Calculated properties

HfPd5Sn (P4/mmm), 119Sn Mössbauer spectrum by DFT (r2SCAN) -> chemical isomer shift of tin relative to SnO2 or CaSnO3 1.63 mm/s, ΔEQ(Sn) 0.34 mm/s, electric field gradient (EFG) Vzz at tin nuclei -4.14 ×10²¹ V/m², ηQ(Sn) 0.00
monoclinic Cs4SnO4 (P21/c), 119Sn Mössbauer effect by r2SCAN+rVV10 -> chemical isomer shift of tin relative to SnO2 or CaSnO3 0.66 mm/s, ΔEQ(Sn) 0.18 mm/s, electric field gradient (EFG) Vzz at tin nuclei 1.93 ×10²¹ V/m², ηQ(Sn) 0.99